Calculated properties

Calculations on the B2Te5 (1 0 0) surface [I4/m, #87] (t_film = 16.0 Å) with PBE+D3(BJ) (remark: doubtful: it includes the strain energy of another functional's geometry) yield an E_surf of 0.4 J m⁻².

With rigid-ion Morse (force field), we obtain for a (0 1 0) slab of titanium orthosilicate (TiSiO4) [Cmmm, #65] (t_film = 12.5 Å) an E_surf of 1.7 J m⁻².

With SevenNet-0 (machine-learned potential), we obtain for the ordered Ge0.5Si0.5O2 (1 0 0) surface [Cmmm, #65] (t_film = 6.1 Å) an E_surf of 0.8 J m⁻².

With PBEsol, we obtain for the WReCo2P2 (1 0 0) surface [Pmn21, #31] (t_film = 5.7 Å) (remark: doubtful: it includes the strain energy of another functional's geometry) an E_surf of 2.7 J m⁻².

Calculations on the Mg2AsI (11-20) surface [R3m, #160] (t_film = 6.6 Å) with LAK (remark: doubtful: it includes the strain energy of another functional's geometry) yield an E_surf of 0.4 J m⁻².

With PBE, we obtain for the In2GaPSb2 (0 1 0) surface [Imm2, #44] (t_film = 13.3 Å) an E_surf of 0.4 J m⁻².

With PBE, we obtain for the PdNiGe2 (0 1 0) surface [P21/m, #11] (t_film = 3.5 Å) an E_surf of 1.0 J m⁻².

When ZrO2 (monoclinic, P21/c) is measured, the mean surface energy is 1.9 J/m² (surface enthalpy, derived from calorimetric data). Calculations on the (001) surface of anatase-type ZrO2 [I41/amd] (10.8 Å film) with rigid-ion Morse (force field) yield an E_surf of 1.7 J m⁻².

With PBEsol, we obtain for the orthorhombic palladium monosilicide (0 1 0) surface (t_film = 6.9 Å) an E_surf of 1.6 J m⁻².

In the lab, CeO2 (Fm-3m) shows a mean surface energy of 1.16 J/m² (surface enthalpy, anhydrous surface, averaged over facets, calorimetry on nanoparticles). With MACE-MPA-0 (machine-learned potential), we obtain for the fluorite cerium(IV) oxide (1 1 1) surface (t_film = 6.3 Å) an E_surf of 0.6 J m⁻².

Calculations on the CoNiSi4 (11-20) surface [R-3m, #166] (t_film = 7.6 Å) with LDA yield an E_surf of 1.9 J m⁻².

Calculations on the CaNiZnP2 (1 0 0) surface [I-4m2, #119] (t_film = 7.7 Å) with PBEsol yield an E_surf of 1.0 J m⁻².

With PBE, we obtain for the HfTi2N3 (1 1 0) surface [I4/mmm, #139] (t_film = 6.5 Å) an E_surf of 1.3 J m⁻².

Calculations on the TiTaSi4 (0 1 0) surface [Amm2, #38] (t_film = 3.5 Å) with PBE (remark: doubtful: it includes the strain energy of another functional's geometry) yield an E_surf of 2.0 J m⁻².

Calculations on the ZrTa2C3 (10-10) surface [P-3m1, #164] (t_film = 5.5 Å) with optB88-vdW (remark: doubtful: it includes the strain energy of another functional's geometry) yield an E_surf of 4.0 J m⁻².

When Al2O3 (phase not stated) is measured, the mean surface energy is 0.9 J/m². With BLYP+D3(BJ), we obtain for the (11-20) surface of Al2O3 [R-3] (9.6 Å film) (remark: doubtful: it includes the strain energy of another functional's geometry) an E_surf of 2.4 J m⁻².